Q: What does r²SCAN give for a Ga atom (bonded to 5 O; 3.49 Å from the defect) at an O vacancy holding one H (charge -1; as H on metal; the missing O was bonded to 3 Ga; nearest metals Ga at 1.2 Å, Ga at 1.8 Å, Ga at 2.8 Å, Ga at 2.9 Å and Zn at 3.5 Å) in a-GaZnO (Ga:Zn = 2:1) (remark: such values missed their lab check; a learned potential made the glass; metals trap two of the electrons)?
A: The C_Q (e²qQ/h) of ⁷¹Ga is 9.2 MHz and the electric-field-gradient (EFG) asymmetry η is 0.28.

Q: What does LAK on r2SCAN geometries give for a Ga atom (bonded to 4 O; 3.22 Å from the defect) at interstitial H (charge -1; as H on metal; nearest metals Ga at 1.6 Å, Ga at 2.7 Å, Ga at 3.2 Å, Ga at 3.2 Å and Zn at 3.4 Å) in a-GaZnO (Ga:Zn = 5:1) (remark: such values missed their lab check; a learned potential made the glass; usually not the lowest form at this charge; includes a lasting rearrangement of the glass)?
A: The C_Q (e²qQ/h) of ⁷¹Ga is 13.4 MHz.

Task: estimate the r²SCAN result for a Ga atom (bonded to 4 O; 3.73 Å from the defect) at interstitial H (charge +1; as a hydroxyl; nearest metals Ga at 2.4 Å, Ga at 2.5 Å, Ga at 2.7 Å, Ga at 2.7 Å and In at 3.5 Å) in a-InGaO (In:Ga = 1:5) (remark: such values missed their lab check; a learned potential made the glass; includes a lasting rearrangement of the glass; the sign means little, as η is near 1).
Answer: C_Q (e²qQ/h) of ⁷¹Ga -15.8 MHz and electric-field-gradient (EFG) asymmetry η 0.99

Task: estimate the LAK on r2SCAN geometries result for a Ga atom (bonded to 5 O at 1.87 to 2.09 Å) (the lower in coupling of 2 such) in amorphous Ga2O3 (defect-free, quenched sample 6) (remark: such values missed their lab check; a learned potential made the glass).
Answer: C_Q (e²qQ/h) of ⁷¹Ga -27.2 MHz

Task: estimate the LAK on r2SCAN geometries result for a Ga atom (bonded to 5 O at 1.89 to 1.99 Å) in amorphous In-Ga oxide (In:Ga = 1:2) (defect-free, quenched sample 6) (remark: such values missed their lab check; a learned potential made the glass; the sign means little, as η is near 1).
Answer: C_Q (e²qQ/h) of ⁷¹Ga -11.4 MHz

Q: What does r²SCAN give for a Ga atom (bonded to 4 O; 3.20 Å from the defect) at an O vacancy holding one H (charge -1; as H on metal; the missing O was bonded to 2 In and 1 Ga; nearest metals Ga at 1.5 Å, In at 1.8 Å, In at 2.3 Å, Ga at 3.0 Å and Ga at 3.3 Å) in amorphous In-Ga oxide (In:Ga = 1:1) (remark: such values missed their lab check; a learned potential made the glass; it may ionize in a larger cell; metals trap two of the electrons, and in HSE06 such forms are almost never as stable as charge +1)?
A: The C_Q (e²qQ/h) of ⁷¹Ga is 23.2 MHz and the electric-field-gradient (EFG) asymmetry η is 0.32.

Q: What does r2SCAN with semicore states give for a Ga atom (bonded to 4 O at 1.81 to 1.93 Å) in amorphous 1:4:1 indium-gallium-zinc oxide (quenched structure 5, no defects) (remark: such values missed their lab check; a learned potential made the glass)?
A: The C_Q (e²qQ/h) of ⁷¹Ga is -14.0 MHz.

Q: What does HSE06 on r2SCAN geometries give for a Ga atom (bonded to 5 O; to 4 O without the defect; 2.51 Å from the defect) at interstitial H (charge +1; as a hydroxyl; nearest metals Ga at 2.5 Å, Ga at 2.5 Å, Zn at 2.9 Å, In at 3.0 Å and In at 4.0 Å) in amorphous 1:2:1 indium-gallium-zinc oxide (remark: such values missed their lab check; a learned potential made the glass; includes a lasting rearrangement of the glass; the sign means little, as η is near 1)?
A: The C_Q (e²qQ/h) of ⁷¹Ga is 21.1 MHz.

Q: What does LAK on r2SCAN geometries give for a Ga atom (neighbours O at 1.81, 1.83 and 1.94 Å; H at 1.61 Å; nearest metal Ga at 3.05 Å; 1.61 Å from the defect) at an O vacancy holding two H (charge 0; as two H on metals; the missing O was bonded to 1 Ga and 2 Zn; nearest metals Ga at 1.8 Å, Zn at 2.0 Å, Zn at 2.1 Å, Zn at 2.8 Å and Zn at 3.7 Å) in a-GaZnO (Ga:Zn = 1:1) (remark: such values missed their lab check; a learned potential made the glass)?
A: The C_Q (e²qQ/h) of ⁷¹Ga is 17.4 MHz and the electric-field-gradient (EFG) asymmetry η is 0.20.